HSE06 predicts that ordered AlP0.5Sb0.5 (Pmc2_1) has a calculated E_g of 1.5 eV.
TPSS predicts that YNiAs (P63mc) (on the lattice of YPdAs) has a calculated E_g of 0.0 eV.
vdW-DF-cx predicts that ordered KBeP0.5As0.5 (P-6m2) has a calculated E_g of 0.9 eV.
HSE06 predicts that Rb5AgC2O6F2 (Pm) has a calculated E_g of 3.8 eV.
LDA (VWN) gives ScInGaN3 (P3m1) a calculated E_g of 1.4 eV.
HSE06 predicts that Na2CdSiSe2Te2 (C2) (in the Ag2CdSiSe2Te2 lattice) has a calculated E_g of 2.0 eV.
HSE06 predicts that Rb3AuC4N4 (R3c) has a calculated E_g of 5.7 eV.
HSE06@PBE gives NaNbSe2 (P6_3/mmc) a calculated E_g of 0.8 eV.
r²SCAN-L predicts that Ga2SiTe (I-42d) has a calculated E_g of 1.0 eV.
GW (G0W0@r²SCAN) predicts that HgZn4Se2Te3 (R3m) (+2.4% uniaxial strain along [11-20], other dimensions held) has a calculated E_g of 0.6 eV.
LDA (VWN) gives LiLuTe2 (P3m1) a calculated E_g of 1.1 eV.
HSE06 gives Sn7Ge3PbSi (P3m1) (at p = 3 GPa) a calculated E_g of 0.0 eV.
SCAN0 predicts that AgInGa4S4Se4 (P-42m) (shear strain of +2.25% between the [110] and [001] directions) has a calculated E_g of 2.2 eV.
HSE06 gives ZrNi2Hg3 (P6/mmm) a calculated E_g of 0.0 eV.
LDA gives ordered AlGeSe1.5S0.5 (Fmm2) a calculated E_g of 0.0 eV.
WC gives MgCu2S2 (R-3m) (in the MgCu2Se2 lattice) (remark: doubtful: the gap is so narrow that the bands may be crossed or inverted) a calculated E_g of 0.1 eV.
HSE06 predicts that CaCuPtSi2 (I-4m2) has a calculated E_g of 0.0 eV.
HSE06 predicts that Ga2AsN (P-4m2) has a calculated E_g of 0.0 eV.
HSE12s predicts that ZnN6 (P2_1/c) (biaxially strained by +1.5% in the (100) plane) has a calculated E_g of 5.1 eV.
HISS gives PtSBr2 (P2_1/m) a calculated E_g of 2.5 eV.
rev-vdW-DF2 predicts that CdGeN2 (R3m) has a calculated E_g of 0.0 eV.
HISS+SOC predicts that Cu2PtIn (I4/mmm) has a calculated E_g of 0.0 eV.
HISS gives Y2IrSi (Amm2) (-1% uniaxial strain along [001]) a calculated E_g of 0.0 eV.
r2SCAN gives TaMoSe3Te (P3m1) a calculated E_g of 0.0 eV.